First-principles data

With r2SCAN with a full core hole, we obtain for an O atom (neighbours Ga at 1.87 Å (which has 4 O), Ga at 1.88 Å (4 O), In at 2.20 Å (6 O)) in non-crystalline InGaZnO4 formed by cooling at 270 kelvin per picosecond (pristine, quenched model 2, 1 eV broadening, energies calibrated against the measured ZnO peak) (remark: such values missed their lab check; a learned potential made the glass) an O K-edge onset energy (σ = 0.25 Mb) of 532.46 eV, a spectral centroid Ec of the oxygen K-edge absorption in the range 528 to 548 eV of 538.37 eV, an O K-edge XAS peak position (1st of 2 peaks) of 534.6 eV and an O K-edge NEXAFS peak energy (2nd peak out of 2) of 538.2 eV.
Calculations on an O atom (neighbours Zn at 1.93 Å (which has 4 O), Zn at 1.94 Å (4 O), Zn at 1.94 Å (4 O), In at 2.16 Å (6 O)) in In-Ga-Zn oxide (amorphous, 1:1:4 metal atomic ratio) (pristine, quenched model 2, 1 eV broadening, energies calibrated against the measured ZnO peak) with r2SCAN with half a core hole (remark: such values missed their lab check; a learned potential made the glass) yield an O K-edge onset energy (σ = 0.25 Mb) of 532.08 eV, a spectral centroid Ec of the oxygen K-edge absorption in the range 528 to 548 eV of 539.27 eV, an O K-edge XAS peak position (1st of 4 peaks) of 534.6 eV, an O K-edge NEXAFS peak energy (2nd peak out of 4) of 536.3 eV, an O K-edge XANES peak position (peak 3 of 4) of 537.8 eV and a 4th peak energy in O K-XANES (of 4 peaks) of 541.3 eV.
Calculations on an O atom (neighbours Ga at 1.83 Å (which has 5 O), Ga at 1.83 Å (5 O), Ga at 1.95 Å (5 O)) in Ga2O3 with an amorphous structure (pristine, quenched model 1, 1 eV broadening, energies calibrated against the measured ZnO peak) with r2SCAN with a full core hole (remark: such values missed their lab check; a learned potential made the glass) yield an O K-edge onset energy (σ = 0.25 Mb) of 533.15 eV, a spectral centroid Ec of the oxygen K-edge absorption in the range 528 to 548 eV of 539.37 eV, an O K-edge XAS peak position (1st of 4 peaks) of 535.1 eV, an O K-edge NEXAFS peak energy (2nd peak out of 4) of 538.7 eV, an O K-edge XANES peak position (peak 3 of 4) of 540.3 eV and a 4th peak energy in O K-XANES (of 4 peaks) of 545.6 eV.
With r2SCAN with half a core hole, we obtain for an O atom (neighbours Ga at 1.83 Å (which has 4 O), Zn at 1.94 Å (4 O), Ga at 2.07 Å (5 O), In at 2.43 Å (6 O)) in In-Ga-Zn oxide (amorphous, 1:3:2 metal atomic ratio) (pristine, quenched model 4, 1 eV broadening, energies calibrated against the measured ZnO peak) (remark: such values missed their lab check; a learned potential made the glass) an O K-edge onset energy (σ = 0.25 Mb) of 532.53 eV, a spectral centroid Ec of the oxygen K-edge absorption in the range 528 to 548 eV of 538.91 eV, an O K-edge XAS peak position (1st of 3 peaks) of 536.4 eV, an O K-edge NEXAFS peak energy (2nd peak out of 3) of 542.4 eV and an O K-edge XANES peak position (peak 3 of 3) of 544.9 eV.
With LAK with a full core hole on r2SCAN geometries, we obtain for an O atom (neighbours In at 2.14 Å (which has 6 O), In at 2.19 Å (6 O), In at 2.19 Å (6 O), In at 2.35 Å (6 O)) in a-In-Ga-O (cation ratio In:Ga = 3:1) (pristine, quenched model 4, 1 eV broadening, energies calibrated against the measured ZnO peak) (remark: such values missed their lab check; a learned potential made the glass) an O K-edge onset energy (σ = 0.25 Mb) of 531.64 eV, a spectral centroid Ec of the oxygen K-edge absorption in the range 528 to 548 eV of 538.07 eV, an O K-edge XAS peak position (1st of 3 peaks) of 533.5 eV, an O K-edge NEXAFS peak energy (2nd peak out of 3) of 536.2 eV and an O K-edge XANES peak position (peak 3 of 3) of 538.6 eV.
Calculations on an O atom (neighbours Ga at 1.84 Å (which has 4 O), In at 2.10 Å (5 O), In at 2.13 Å (5 O)) in In-Ga-Zn oxide (amorphous, 4:2:3 metal atomic ratio) (pristine, quenched model 2, 1 eV broadening, energies calibrated against the measured ZnO peak) with LAK with a full core hole on r2SCAN geometries (remark: such values missed their lab check; a learned potential made the glass) yield an O K-edge onset energy (σ = 0.25 Mb) of 531.41 eV, a spectral centroid Ec of the oxygen K-edge absorption in the range 528 to 548 eV of 538.65 eV, an O K-edge XAS peak position (1st of 3 peaks) of 534.0 eV, an O K-edge NEXAFS peak energy (2nd peak out of 3) of 536.4 eV and an O K-edge XANES peak position (peak 3 of 3) of 540.1 eV.
Calculations on an O atom (neighbours In at 2.07 Å (which has 5 O), In at 2.15 Å (6 O), In at 2.17 Å (5 O)) in In-Ga-Zn oxide (amorphous, 2:1:1 metal atomic ratio) (pristine, quenched model 2, 1 eV broadening, energies calibrated against the measured ZnO peak) with LAK with a full core hole on r2SCAN geometries (remark: such values missed their lab check; a learned potential made the glass) yield an O K-edge onset energy (σ = 0.25 Mb) of 531.16 eV, a spectral centroid Ec of the oxygen K-edge absorption in the range 528 to 548 eV of 538.12 eV, an O K-edge XAS peak position (1st of 3 peaks) of 533.2 eV, an O K-edge NEXAFS peak energy (2nd peak out of 3) of 538.2 eV and an O K-edge XANES peak position (peak 3 of 3) of 543.6 eV.
With LAK with a full core hole on r2SCAN geometries, we obtain for an O atom (neighbours Ga at 1.86 Å (which has 4 O), In at 2.11 Å (5 O), In at 2.17 Å (5 O)) in a-In-Ga-O (cation ratio In:Ga = 1:1) (pristine, quenched model 2, 1 eV broadening, energies calibrated against the measured ZnO peak) (remark: such values missed their lab check; a learned potential made the glass) an O K-edge onset energy (σ = 0.25 Mb) of 531.74 eV, a spectral centroid Ec of the oxygen K-edge absorption in the range 528 to 548 eV of 538.20 eV, an O K-edge XAS peak position (1st of 3 peaks) of 533.7 eV, an O K-edge NEXAFS peak energy (2nd peak out of 3) of 537.4 eV and an O K-edge XANES peak position (peak 3 of 3) of 544.9 eV.
With r2SCAN with a full core hole, we obtain for the mean spectrum of 32 random O atoms in amorphous In-Ga-Zn oxide (In:Ga:Zn = 1:3:6) (defect-free, 1 eV broadening, energy scale calibrated to ZnO's measured peak) (remark: such values missed their lab check; a learned potential made the glass) an O K-edge onset energy (σ = 0.25 Mb) of 532.25 eV, a spectral centroid Ec of the oxygen K-edge absorption in the range 528 to 548 eV of 538.60 eV and an O K-edge absorption peak energy (single peak) of 534.8 eV.
With r2SCAN with half a core hole, we obtain for an O atom (neighbours Zn at 1.94 Å (which has 4 O), In at 2.07 Å (6 O), In at 2.14 Å (5 O)) in In-Ga-Zn oxide (amorphous, 3:1:1 metal atomic ratio) (pristine, quenched model 1, 1 eV broadening, energies calibrated against the measured ZnO peak) (remark: such values missed their lab check; a learned potential made the glass) an O K-edge onset energy (σ = 0.25 Mb) of 530.94 eV, a spectral centroid Ec of the oxygen K-edge absorption in the range 528 to 548 eV of 538.38 eV, an O K-edge XAS peak position (1st of 3 peaks) of 533.3 eV, an O K-edge NEXAFS peak energy (2nd peak out of 3) of 535.6 eV and an O K-edge XANES peak position (peak 3 of 3) of 541.5 eV.
With r2SCAN with half a core hole, we obtain for an O atom (neighbours Ga at 1.88 Å (which has 4 O), Zn at 2.01 Å (4 O), In at 2.16 Å (5 O), In at 2.49 Å (7 O)) in In-Ga-Zn oxide (amorphous, 1:2:1 metal atomic ratio) (pristine, quenched model 2, 1 eV broadening, energies calibrated against the measured ZnO peak) (remark: such values missed their lab check; a learned potential made the glass) an O K-edge onset energy (σ = 0.25 Mb) of 532.27 eV, a spectral centroid Ec of the oxygen K-edge absorption in the range 528 to 548 eV of 538.40 eV, an O K-edge XAS peak position (1st of 3 peaks) of 536.4 eV, an O K-edge NEXAFS peak energy (2nd peak out of 3) of 538.9 eV and an O K-edge XANES peak position (peak 3 of 3) of 543.6 eV.
Calculations on an O atom (neighbours In at 2.08 Å (which has 5 O), In at 2.16 Å (6 O), In at 2.17 Å (6 O), In at 2.50 Å (6 O)) in amorphous In-Ga-Zn oxide (In:Ga:Zn = 4:1:1) (defect-free, quenched sample 2, 1 eV broadening, energy scale calibrated to ZnO's measured peak) with r2SCAN with a full core hole (remark: such values missed their lab check; a learned potential made the glass) yield an O K-edge onset energy (σ = 0.25 Mb) of 531.29 eV, a spectral centroid Ec of the oxygen K-edge absorption in the range 528 to 548 eV of 538.21 eV, an O K-edge XAS peak position (1st of 2 peaks) of 533.5 eV and an O K-edge NEXAFS peak energy (2nd peak out of 2) of 538.8 eV.